Pd on W's site in amorphous Ni55W45, mean over sites
functional: RPBE on r2SCAN geometries
remark: not checked against measurements; a learned potential made the glass; only 1 site gave a value; sites were chosen for an easy hop of the host's atom
binding energy to a neighbouring W vacancy (positive if they attract): 0.17 eV
barrier to hop into a neighbouring W vacancy: 0.37 eV